First-principles data

An O atom (bonded to 1 In and 2 Ga; 2.57 Å from the defect) at an O vacancy holding one H (charge +1; as H on metal; the missing O was bonded to 2 In and 1 Ga; nearest metals Ga at 1.9 Å, In at 2.3 Å, In at 2.6 Å, Zn at 2.8 Å and In at 3.1 Å) in amorphous InGaZnO4 cooled from the melt at 270 K/ps was studied in r2SCAN meta-GGA (remark: not checked against measurements; a learned potential made the glass; without the cell's charged background, about 0.2 eV higher per unit of positive charge; with the core hole its sign may differ), where its initial-state contribution to the O 1s binding energy shift from the average over O atoms in the defect-free film equals 0.15 eV and its initial-state O 1s core-level shift (CLS) from the same atom's binding energy in the pristine structure equals 0.22 eV.